First-principles data

r2SCAN run on triclinic Cu3 Nb2 O8 (P-1, no. 2), Be(Cu) (site 1 of 2), substituted fraction x = 1/6 (remark: not the ground state) finished: net spin moment of the cell = 5 μB, largest spin moment on one atom = 0.677 μB